Computed values

monoclinic Mg₃Hf₅ZrN₃ (space group No. 8)
functional: DFT-PBEsol
DOS near EF (about ±0.4 eV): 0.558 states/eV per atom
GH: 48.22 GPa
VRH-averaged elastic modulus E: 126.3 GPa
frequency of the highest optical mode at Γ in the computed cell: 540.9 cm⁻¹
ΔH_mix relative to MgZr₂N (C2/m) and MgHf₂N (C2/m): -0.790 meV atom⁻¹
Poisson's ratio νH in the Hill approximation: 0.310

tetragonal Sc₃TiIn₄ (space group No. 139)
functional: DFT-PBEsol
remark: without LO-TO splitting
highest Γ-point phonon frequency: 255 cm⁻¹

RhNi2Mg3 (space group P4/mmm)
functional: r²SCAN+rVV10
computed energy band gap: 0.00 eV

triclinic Ba₂LaRuO₆ (space group No. 2)
functional: SevenNet-l3i5+D3(BJ) (machine-learned potential)
remark: not the ground state
formation energy: -2.45 eV/atom

orthorhombic InGaPBi (space group No. 17)
functional: PET-OMAD-S (machine-learned potential)
GH: 19.81 GPa
VRH-averaged elastic modulus E: 52.48 GPa
Poisson's ratio νH in the Hill approximation: 0.325
isotropic aggregate VP: 3.488 km/s
transverse wave speed cT in a polycrystalline solid: 1.778 km/s
θD from the mean sound velocity: 195.0 K

trigonal Ti₂ZrS₃Se₃ (space group No. 156), at 2 GPa
functional: optB88-vdW
volume: 21.3 A^3/atom

tetragonal Sr₂PdLiN (space group No. 123)
functional: DFT-PBEsol
DOS near EF (about ±0.2 eV): 0.151 states/eV per atom
GH: 31.06 GPa
VRH-averaged elastic modulus E: 77.44 GPa
elastic stiffness coefficient c11: 117.0 GPa
elastic stiffness coefficient c12: 31.50 GPa
elastic stiffness coefficient c13: 19.86 GPa

cubic Na₃TeF (space group No. 221), -1.6% biaxial strain in the (001) plane
functional: DFT (LDA)
computed energy band gap: 2.36 eV

tetragonal NbRh₄Al₅ (space group No. 123)
functional: MACE-MPA-0 (machine-learned potential)
GH: 91.58 GPa
VRH-averaged elastic modulus E: 236.5 GPa
elastic stiffness coefficient c11: 293.6 GPa
elastic stiffness coefficient c12: 132.8 GPa
elastic stiffness coefficient c13: 145.8 GPa
elastic stiffness coefficient c33: 262.9 GPa

orthorhombic Ta₃NbC₂N₂ (space group No. 25)
functional: PET-OMat-S (machine-learned potential)
GH: 177.4 GPa
VRH-averaged elastic modulus E: 445.7 GPa
Poisson's ratio νH in the Hill approximation: 0.256
isotropic aggregate VP: 6.542 km/s
transverse wave speed cT in a polycrystalline solid: 3.747 km/s
θD from the mean sound velocity: 552.4 K

L12 PtPd₃, -2% biaxial strain in the (001) plane
functional: optB86b-vdW
volume: 14.8 A^3/atom

monoclinic InGa₂BSb₃P (space group No. 8), on the lattice of InGa2BAs3P
functional: DFT-PBEsol
DOS near EF (about ±0.2 eV): 0.163 states/eV per atom

tetragonal Ge₂SiC (space group No. 115), +1.5% uniaxial strain along [110]
functional: PET-OMat-S (machine-learned potential)
volume: 16.9 A^3/atom

orthorhombic K₂TlCl₃ (space group No. 71), +1.5% biaxial strain in the (100) plane, other dimensions held
functional: DFT-HSE06
remark: without LO-TO splitting
highest Γ-point phonon frequency: 129 cm⁻¹

defect chalcopyrite CdAl₂Se₄ (space group No. 82)
functional: WC
remark: doubtful: it includes the strain energy of another functional's geometry
formation energy: -0.80 eV/atom

rhombohedral Ba₃Be₃AsP₂H₃ (space group No. 146)
functional: DFT-PBEsol
bulk modulus B: 62 GPa